LaTl5S4 (space group C2/m); PET-OMat-S (machine-learned potential); formation energy per atom -0.83 eV/atom
AgGaTe2 (space group R3m); r2SCAN; formation energy per atom -0.24 eV/atom [observed: AgGaTe2 (I-42d): formation enthalpy -0.3633 eV/atom]
Ga₂Te₃ (space group No. 9); PBEsol; formation energy per atom -0.28 eV/atom [observed: Ga2Te3 (F-43m): formation enthalpy -193 kJ/mol (298 K, calorimetry)]
PtCu₄Ga (space group No. 164); optB88-vdW (remark: doubtful: it includes the strain energy of another functional's geometry); formation energy per atom -0.10 eV/atom